Computed values

Cr3Al2B2 in Cmmm by DFT (r2SCAN) → net magnetization 0.0 μB per atom
monoclinic La<sub>3</sub>Rh<sub>7</sub>As<sub>4</sub> in C2/m by DFT (r2SCAN) → net magnetization 0.0 μB per atom
tetragonal BaInAlSe<sub>4</sub> in P4/nbm by r2SCAN+rVV10 → net magnetization 0.0 μB per atom
MnAs2Se4 in R-3m by r2SCAN+rVV10 → net magnetization 0.0 μB per atom
triclinic Sr<sub>24</sub>HoIr<sub>7</sub>O<sub>48</sub> in P-1 by DFT (r2SCAN) (remark: 4f moments left out; the magnetic order is undecided) → net magnetization 0.0 μB per atom
monoclinic La<sub>3</sub>O<sub>3</sub>Se in C2/m by DFT (r2SCAN) → net magnetization 0.0 μB per atom
Cs3GaSe3 in P21/c by r2SCAN+rVV10 → net magnetization 0.0 μB per atom
Fe3Co4Si in I4/mmm by DFT (r2SCAN) → net magnetization 2.0 μB per atom
orthorhombic CsTl<sub>3</sub>Sn in Cmcm by DFT (r2SCAN) → net magnetization 0.0 μB per atom
monoclinic Y<sub>2</sub>RhZn in P2<sub>1</sub>/m by DFT (r2SCAN) → net magnetization 0.0 μB per atom
monoclinic KGaGeS<sub>4</sub> in P2<sub>1</sub> by r2SCAN+rVV10 → net magnetization 0.0 μB per atom
rhombohedral SrBi<sub>2</sub>Te<sub>4</sub> in R-3m by r2SCANh → net magnetization 0.0 μB per atom
wurtzite zinc sulfide by hybrid DFT (HSE06) → net magnetization 0.0 μB per atom
orthorhombic GaSe (gallium selenide) in Pnnm by DFT (r2SCAN) → net magnetization 0.0 μB per atom
Pr5CoSb2 in Pnma by r2SCAN+rVV10 (remark: 4f moments left out) → net magnetization 0.0 μB per atom
orthorhombic CaY<sub>4</sub>O<sub>6</sub> in Cmcm by DFT (r2SCAN) → net magnetization 0.0 μB per atom
monoclinic K<sub>3</sub>B<sub>5</sub>PO<sub>11</sub>(OH)<sub>2</sub> in P2/c by DFT (r2SCAN) (remark: the magnetic order is undecided) → net magnetization 0.0 μB per atom
triclinic Ca<sub>8</sub>Ge<sub>7</sub>AsO<sub>24</sub> in P-1 by r2SCANh → net magnetization 0.0 μB per atom
monoclinic Pr<sub>3</sub>Si<sub>2</sub>S<sub>8</sub>I in C2/c by r2SCAN+rVV10 (remark: 4f moments left out) → net magnetization 0.0 μB per atom
WPd7 in Fm-3m by DFT (r2SCAN) → net magnetization 0.0 μB per atom
tetragonal Ba<sub>2</sub>V<sub>2</sub>O<sub>5</sub> in P4/mmm by DFT (r2SCAN) → net magnetization 0.0 μB per atom
tetragonal Al<sub>2</sub>SnTe in I-42d by DFT (r2SCAN) → net magnetization 0.0 μB per atom
hexagonal pentatitanium trisilicide by DFT (r2SCAN) → net magnetization 0.0 μB per atom
orthorhombic Mg<sub>2</sub>CuAl in Cmcm by DFT (r2SCAN) → net magnetization 0.0 μB per atom